formula; system; theory; remark; adsorption energy before reaction (negative if bound) [eV]; overall reaction energy, from separated reactants to separated products [eV]; energy change from the separated reactants to the separated products, at the energetically preferred site found [eV]; ΔE_rxn from the separated reactants to the adsorbed products, prior to desorption [eV]; E_des (product) [eV]
hydroxylated α-cristobalite SiO2(101) with 4.9 single silanols per nm²; "reaction O-Ni(iPr-amd)* + N2H4 → O-Ni(NHNH2)* + HiPr-amd (co-reactant's ligand exchange; following O-H* + Ni(iPr-amd)2 → O-Ni(iPr-amd)* + HiPr-amd; the grafted Ni is bonded to one O and one OH of the surface; iPr-amd = N,N'-diisopropylacetamidinato), 1.63 nm² slab cell"; ωB97M-V//r²SCAN+rVV10; "not checked against measurements; the reference surface isn't in its lowest form; the reference surface relaxed to a lower form; the surface rearranged as it relaxed"; -1.11; 1.67; 0.81; -0.13; 1.80